| Crystal | Space group | System | Method | Remark | Result |
|---|---|---|---|---|---|
| WNi3Zn2 | P4/mmm | (110) surface, 7.5 Å film | GGA-PBEsol | - | density of states within about 0.2 eV of the Fermi level 0.698 states/eV per atom |
| Ba2PtAuAl4 (010) | Amm2, orthorhombic | 6.4 Å slab | r²SCAN | - | density of states within about 0.2 eV of the Fermi level 0.511 states/eV per atom |
| Ti4TaFe5 (110) | P4/mmm, tetragonal | 6.2 Å slab | r²SCAN | doubtful | density of states within about 0.2 eV of the Fermi level 0.834 states/eV per atom; spin polarisation near the Fermi level -25.50 %; largest spin moment on one atom 2.436 μB |
| CoPtCu (110) | I4mm, tetragonal | 11.3 Å slab | r²SCAN | - | density of states within about 0.2 eV of the Fermi level 0.634 states/eV per atom; spin polarisation near the Fermi level -51.89 %; largest spin moment on one atom 2.117 μB |
| TaMo | - | (001) film, about 11 Å thick ({110} on the underlying cubic axes) | LDA | - | density of states within about 0.2 eV of the Fermi level 0.763 states/eV per atom |
| Mn2Co3Al | Cmmm | (010) surface, 5.9 Å film | optB88-vdW | - | density of states within about 0.2 eV of the Fermi level 1.018 states/eV per atom; spin polarisation near the Fermi level 13.09 %; largest spin moment on one atom 3.033 μB |
| Pd7ZnSb2As2 (100) | I4/mmm, tetragonal | 8.0 Å slab | r²SCAN | - | density of states within about 0.2 eV of the Fermi level 0.401 states/eV per atom |
| Nb2V3Mo2 | R-3m, rhombohedral | - | MVS | - | density of states within about 0.2 eV of the Fermi level 1.155 states/eV per atom |
| V5Ge (100) | Cmmm, orthorhombic | 6.2 Å slab | SG4 | - | density of states within about 0.2 eV of the Fermi level 1.299 states/eV per atom |
| Ni3Si4 (010) | C2/m, monoclinic | 5.4 Å slab | LDA | - | density of states within about 0.2 eV of the Fermi level 0.399 states/eV per atom |
| VB3 | R-3m | (11-20) surface, 7.3 Å film | r2SCAN+D3(BJ) | - | density of states within about 0.2 eV of the Fermi level 0.293 states/eV per atom |
| SrAu2Al2 (100) | P4/nmm, tetragonal | 6.7 Å slab | r²SCAN | doubtful | density of states within about 0.2 eV of the Fermi level 0.468 states/eV per atom |
| SrGa6 | P4/nbm | (101) surface, 9.5 Å film | GGA-PBEsol | doubtful | density of states within about 0.2 eV of the Fermi level 0.395 states/eV per atom |
| Ca2Cr3O8 (110) | C2/m, monoclinic | 5.1 Å slab | GGA-PBEsol | - | density of states within about 0.2 eV of the Fermi level 0.365 states/eV per atom; spin polarisation near the Fermi level 99.99 % |
| Sc4HfRu | P4/mmm, tetragonal | - | r2SCAN+SOC | - | density of states within about 0.2 eV of the Fermi level 0.909 states/eV per atom |
| Nb5Ni (100) | Cmmm, orthorhombic | 9.1 Å slab | vdW-DF3-opt2 | - | density of states within about 0.2 eV of the Fermi level 1.217 states/eV per atom |
| Rh5Zn4Si | P4/mmm | (101) surface, 5.8 Å film | HISS | - | density of states within about 0.2 eV of the Fermi level 0.370 states/eV per atom |
| LaAu2ZnAl2 | P-3m1 | (11-20) surface, 6.6 Å film | HSE | - | density of states within about 0.2 eV of the Fermi level 0.496 states/eV per atom |
| SrPdGa2 (11-20) | R-3m, rhombohedral | 10.8 Å slab | HLE17 | - | density of states within about 0.2 eV of the Fermi level 0.774 states/eV per atom |
| CaY3 (10-10) | P63/mmc, hexagonal | 12.6 Å slab | LDA | - | density of states within about 0.2 eV of the Fermi level 2.046 states/eV per atom |
| Ta4Ru3Al (110) | P4/mmm, tetragonal | 10.6 Å slab | HSEsol | - | density of states within about 0.2 eV of the Fermi level 0.364 states/eV per atom |
| Y5Ir4Ni (110) | P4/mmm, tetragonal | 4.7 Å slab | r2SCAN+rVV10 | doubtful | density of states within about 0.2 eV of the Fermi level 0.538 states/eV per atom |
| Ti3CuAl2 | P2/m | (001) surface, 13.7 Å film | GGA-PBEsol | - | density of states within about 0.2 eV of the Fermi level 1.153 states/eV per atom |
| Pt2NiZn (100) | I4/mmm, tetragonal | 3.9 Å slab | HSE | - | density of states within about 0.2 eV of the Fermi level 0.299 states/eV per atom; spin polarisation near the Fermi level -5.00 %; largest spin moment on one atom 1.350 μB |
| Ti2VGe2 (101) | P4/mbm, tetragonal | 10.8 Å slab | HSE | - | density of states within about 0.2 eV of the Fermi level 0.430 states/eV per atom |
| Zr2ZnAl (010) | Amm2, orthorhombic | 10.1 Å slab | r²SCAN | - | density of states within about 0.2 eV of the Fermi level 1.025 states/eV per atom |
| SrCu3 (11-20) | R-3m, rhombohedral | 8.3 Å slab | TASK | - | density of states within about 0.2 eV of the Fermi level 0.293 states/eV per atom |
| SrLa3Zn2 (101) | P4/mmm, tetragonal | 7.2 Å slab | HSEsol | doubtful | density of states within about 0.2 eV of the Fermi level 0.998 states/eV per atom |
| LaCuIn2 (110) | Cmcm, orthorhombic | 8.3 Å slab | GGA-PBEsol | - | density of states within about 0.2 eV of the Fermi level 0.780 states/eV per atom |
| Mo3Pd2N | P4132 | (001) surface, 8.5 Å film | GGA-PBEsol | - | density of states within about 0.2 eV of the Fermi level 0.809 states/eV per atom |
| Ca2AuGa (110) | Fm-3m, cubic | 7.6 Å slab | GGA-PBEsol | doubtful | density of states within about 0.2 eV of the Fermi level 0.782 states/eV per atom |
| Hf2CuGe | P21/m | (010) surface, 3.7 Å film | r²SCAN | - | density of states within about 0.2 eV of the Fermi level 1.094 states/eV per atom |